Formula & Symmetry & Functional & Result \\
\hline
Zn₂GaAlAs₂S₂ & No. 6 & r2SCAN & magnetic moment per atom 0.00 μ_B/atom \\
KRh3O6 & P-6m2 & r2SCAN & atomic volume 15.4 Å3/atom \\
Cu2NS4 & Pca21 & r2SCAN+rVV10 & calculated band gap 0.00 eV \\
Lu3TiO6 & R-3 & r2SCAN+U & formation energy from the elements -3.76 eV per atom \\